r²SCAN run on orthorhombic ThNbN3 (Cmcm, no. 63) finished: formation enthalpy = -1.6 eV/atom
r²SCAN+rVV10 run on Ba2SrSnO (Imma) (remark: metallic, and in good metals electrons carry most of the heat) finished: ratio of bulk modulus to shear modulus = 1.49, longitudinal speed of sound = 3.94 km/s, shear wave velocity = 2.34 km/s, Debye velocity = 2.59 km/s, TD = 247 K, minimum lattice thermal conductivity = 0.49 W/m·K